Computed values

transition-state theory on r²SCAN+rVV10 gives the reaction [C7H17NO2Si]H* + Hf(NMe2)4 → [C7H17NO2Si]Hf(NMe2)3* + HNMe2 (Hf(NMe2)4 = tetrakis(dimethylamido)hafnium) at a full inhibitor layer of (3-aminopropyl)triethoxysilane (bound by APTES + H* → SiC7H18NO2* + C2H6O; 1.7 per nm²), less one molecule per cell, on a-HfO2 (6.7 OH/nm²) (at a gas pressure of 10 Pa, in a 1.19 nm² simulation cell) (remark: not checked against measurements; one patch of a glass that a learned potential made; the reference layer relaxed to a lower form; with estimated vibrations) a log10 of the net rate per site in s⁻¹, ignoring competing reactions (150 °C) of -8.2, a log10 of the net rate per site in s⁻¹, ignoring competing reactions (250 °C) of -7.6 and a log10 of the net rate per site in s⁻¹, ignoring competing reactions (350 °C) of -7.2. transition-state theory on r²SCAN+rVV10 gives the reaction [C6H5N]H* + Hf(NMe2)4 → [C6H5N]Hf(NMe2)3* + HNMe2 (Hf(NMe2)4 = tetrakis(dimethylamido)hafnium) at a full inhibitor layer of aniline (bound by aniline → C6H6N* + ½ H2; 3.7 per nm²), less one molecule per cell, on bare Cu(110) (1.08 nm² cell, gas at 10 Pa) (remark: not checked against measurements; with estimated vibrations) a log10 of the net rate per site in s⁻¹, ignoring competing reactions (150 °C) of -0.4, a log10 of the net rate per site in s⁻¹, ignoring competing reactions (250 °C) of -0.9 and a log10 of the net rate per site in s⁻¹, ignoring competing reactions (350 °C) of -1.6.